First-principles data

CoAuSb6 (C2/m) by r²SCAN+rVV10 → Co 3d PDOS at EF (states/eV/Co atom) 0.94, Au 5d PDOS at EF (states/eV/Au atom) 0.26, Sb 5s PDOS at EF (states/eV/Sb atom) 0.089, Sb 5p PDOS at EF (states/eV/Sb atom) 0.38